DFT results

r2SCAN run on ZrV4S8 [P6_3/mmc] finished: bulk over shear modulus = 1.26, longitudinal sound speed = 5.94 km/s, transverse sound speed = 3.69 km/s, mean sound speed = 4.07 km/s, Debye temperature = 464 K, minimum lattice thermal conductivity = 1.1 W/(m K)
r2SCAN run on Sc3RhSi3 [C2/m] finished: electrons per atom (filled shells, Sc 3d) = 1.9, band centre from the Fermi level (filled shells, Sc 3d) = -1.90 eV, electrons per atom (filled shells, Rh 4d) = 8.4, band centre from the Fermi level (filled shells, Rh 4d) = -3.30 eV, electrons per atom (filled shells, Si 3p) = 3.1, band centre from the Fermi level (filled shells, Si 3p) = -3.25 eV
r2SCAN+U run on CoCrO3 [R-3] finished: shear modulus = 137 GPa, Young's modulus = 344 GPa, Poisson ratio = 0.25, density = 5.79 g/cm³, hydrostatic bulk modulus = 232 GPa, universal anisotropy index = 0.27
r2SCAN run on Ca2Pt6B [Fm-3m] finished: bulk modulus = 170 GPa